DFT results

the aqueous cleavage of the Ga-Sb bond of GaCl2(H2O)-SbH2 (a cluster model of GaSb) by acid hydrolysis with H3O⁺, 3 further explicit waters, etchant at 1 mol/L, hydrolysis by LC-ωPBE-D3(BJ)/SMD//B3LYP-D4 (remark: this method missed its lab check; the change with temperature is unreliable; the metal has fewer neighbors than in many solids, so may react far more easily than its film; the metal may hold too few waters; ωB97M-V's barriers on metals are below measured ones) -> base-10 logarithm of the per-bond Eyring rate in s⁻¹ at 80 °C and an etchant concentration of 1 mol L⁻¹ 0.3, base-10 logarithm of the per-bond Eyring rate in s⁻¹ at 160 °C and an etchant concentration of 1 mol L⁻¹ 0.8
Si-Si bond-breaking attack of HF₂⁻(aq) on the Si(OH)F₂-SiH₃ cluster model of silicon, plus 3 explicit H2O, etchant conc. 1 M, proceeding associatively by LC-ωPBE-D3(BJ)/SMD//B3LYP-D4 (remark: this method missed its lab check; the change with temperature is unreliable) -> base-10 logarithm of the per-bond Eyring rate in s⁻¹ at 80 °C and an etchant concentration of 1 mol L⁻¹ -0.2
HCl-mediated Ge–O bond cleavage of GeH₃-OH in water, 1 M pre-complexed etchant, +3 explicit H2O, associative route by PBE0-D3(BJ)/SMD//B3LYP-D4 (remark: this method missed its lab check; the change with temperature is unreliable) -> log10 of the per-bond transition state theory rate in s⁻¹ at 80 °C with 1 M preformed etchant complex 7.8
aqueous-phase Ti–O bond scission via O-attack of NH₂OH on the TiO₂ model cluster Ti(OH)₃-OTi(OH)₃, 3 additional explicit water molecules, 1 M etchant, direct pathway without adduct formation by LC-ωPBE-D3(BJ)/SMD//B3LYP-D4 (remark: this method missed its lab check; the change with temperature is unreliable; rough, as its top isn't a saddle; a lower path may exist; the metal has fewer neighbors than in many solids, so may react far more easily than its film; the metal may hold too few waters; ωB97M-V's barriers on metals are below measured ones; forms with a further bridge, which can be much lower, were left out) -> base-10 logarithm of the per-bond Eyring rate in s⁻¹ at 80 °C and an etchant concentration of 1 mol L⁻¹ 6.1
the aqueous cleavage of the Si-Ge bond of Si(GeH3)(OH)2-GeH3 (a cluster model of SiGe) by NH3, 3 further explicit waters, etchant at 1 mol/L, associative path by ωB97M-V/C-PCM//B3LYP-D4 (remark: this method missed its lab check; the change with temperature is unreliable; ωB97M-V's barriers for Ge and SiGe are far above those from measured etch rates) -> base-10 logarithm of the per-bond Eyring rate in s⁻¹ at 80 °C and an etchant concentration of 1 mol L⁻¹ 0.6
aqueous Si-O hydrolysis of low-k OSG (cluster model Si(OSiH₃)(CH₃)₂-OSiH₃), 3 additional explicit water molecules, pure water, associative mechanism by ωB97M-V/C-PCM//B3LYP-D4 (remark: this method missed its lab check; the change with temperature is unreliable) -> log10(k_Eyring/s⁻¹) per bond at 80 °C in pure water -9.1, log10(k_Eyring/s⁻¹) per bond at 160 °C in pure water -6.8
aqueous Si–N cleavage in a silicon nitride cluster model (ring Si(OH)₂NH(SiH₂NH), site Si(OH)₂-NH, etching species HF₂⁻), plus 3 explicit H2O, etchant conc. 1 M, proceeding associatively by DLPNO-CCSD(T)/CBS//B3LYP-D4 plus ωB97M-V/SMD solvation (remark: this method missed its lab check; the change with temperature is unreliable; ωB97M-V's Si-N barriers are far below those from measured etch rates) -> base-10 logarithm of the per-bond Eyring rate in s⁻¹ at 80 °C and an etchant concentration of 1 mol L⁻¹ 4.2
the aqueous cleavage of the Ge-Ge bond of GeH2(GeH3)-GeH3 (a cluster model of germanium) by HF2⁻ with NH4⁺, 3 further explicit waters, etchant at 1 mol/L, its parts already together, direct path with no adduct by ωB97M-V/C-PCM//B3LYP-D4 (remark: this method missed its lab check; the change with temperature is unreliable; ωB97M-V's barriers for Ge and SiGe are far above those from measured etch rates) -> log10 of the per-bond transition state theory rate in s⁻¹ at 80 °C with 1 M preformed etchant complex -12.9
reaction of water with GeH(GeH₃)₂-H (a cluster model for germanium) that breaks the Ge-H bond in aqueous solution, model with 2 extra explicit waters, reacting directly in pure water without forming an adduct by r2SCAN-D4/SMD//B3LYP-D4 (remark: this method missed its lab check; the change with temperature is unreliable; ωB97M-V's barriers for Ge and SiGe are far above those from measured etch rates) -> log10(k_Eyring/s⁻¹) per bond at 80 °C in pure water -18.6, log10(k_Eyring/s⁻¹) per bond at 160 °C in pure water -14.3
acid hydrolysis of the Si–N bond in the silicon nitride cluster model Si(NHSiH₃)(OH)₂-NHSiH₃ by H₃O⁺ in aqueous solution, plus 3 explicit H2O, etchant conc. 1 M, proceeding associatively by ωB97M-V/C-PCM//B3LYP-D4 (remark: this method missed its lab check; the change with temperature is unreliable; ωB97M-V's Si-N barriers are far below those from measured etch rates) -> base-10 logarithm of the per-bond Eyring rate in s⁻¹ at 80 °C and an etchant concentration of 1 mol L⁻¹ 3.8, base-10 logarithm of the per-bond Eyring rate in s⁻¹ at 160 °C and an etchant concentration of 1 mol L⁻¹ 3.3
the aqueous cleavage of the Nb-O bond of NbO(OH)2-ONbO(OH)2 (a cluster model of Nb2O5) by water, 3 further explicit waters, in pure water, hydrolysis by ωB97M-V/C-PCM//B3LYP-D4 (remark: this method missed its lab check; the change with temperature is unreliable; the metal has fewer neighbors than in many solids, so may react far more easily than its film; the metal may hold too few waters; ωB97M-V's barriers on metals are below measured ones; forms with a further bridge, which can be much lower, were left out) -> log10(k_Eyring/s⁻¹) per bond at 80 °C in pure water 3.6, log10(k_Eyring/s⁻¹) per bond at 160 °C in pure water 5.4
the aqueous cleavage of the Si-Si bond of SiH3-SiH3 (a cluster model of silicon) by HO2⁻ (keeping its O-O bond), 3 further explicit waters, etchant at 1 mol/L, associative path by LC-ωPBE-D3(BJ)/SMD//B3LYP-D4 (remark: this method missed its lab check; the change with temperature is unreliable) -> base-10 logarithm of the per-bond Eyring rate in s⁻¹ at 80 °C and an etchant concentration of 1 mol L⁻¹ 0.5
the aqueous cleavage of the Si-O bond of Si(NHSiH3)2(OH)-OSiH3 (a cluster model of silicon oxynitride) by H3PO4, 3 further explicit waters, etchant at 1 mol/L, associative path by ωB97M-V/C-PCM//B3LYP-D4 (remark: this method missed its lab check; the change with temperature is unreliable) -> base-10 logarithm of the per-bond Eyring rate in s⁻¹ at 80 °C and an etchant concentration of 1 mol L⁻¹ 0.2, base-10 logarithm of the per-bond Eyring rate in s⁻¹ at 160 °C and an etchant concentration of 1 mol L⁻¹ 0.2
Sc–O bond cleavage in Sc(OH)F(H₂O)-OSc(OH)₂(H₂O) (a cluster model of Sc₂O₃) by F⁻ in aqueous solution, 3 additional explicit water molecules, 1 M etchant, pathway in which the metal first binds the incoming group by r2SCAN-D4/SMD//B3LYP-D4 (remark: this method missed its lab check; the change with temperature is unreliable; the metal has fewer neighbors than in many solids, so may react far more easily than its film; the metal may hold too few waters; ωB97M-V's barriers on metals are below measured ones; forms with a further bridge, which can be much lower, were left out) -> base-10 logarithm of the per-bond Eyring rate in s⁻¹ at 80 °C and an etchant concentration of 1 mol L⁻¹ 6.1
Ge–H oxidation reaction of Ge(GeH₃)₂F-H (a model cluster for germanium) with the HO₂⁻ ion in aqueous solution, multistep oxidation in 1 M etchant with 3 extra explicit solvent waters by LC-ωPBE-D3(BJ)/SMD//B3LYP-D4 (remark: this method missed its lab check; the change with temperature is unreliable; ωB97M-V's barriers for Ge and SiGe are far above those from measured etch rates) -> base-10 logarithm of the per-bond Eyring rate in s⁻¹ at 80 °C and an etchant concentration of 1 mol L⁻¹ -8.2
aqueous reaction in which H₂O₂ oxidizes SiHF₂-H at its Si–H bond, multistep oxidation in 1 M etchant with 3 extra explicit solvent waters by LC-ωPBE-D3(BJ)/SMD//B3LYP-D4 (remark: this method missed its lab check; the change with temperature is unreliable) -> base-10 logarithm of the per-bond Eyring rate in s⁻¹ at 80 °C and an etchant concentration of 1 mol L⁻¹ -3.2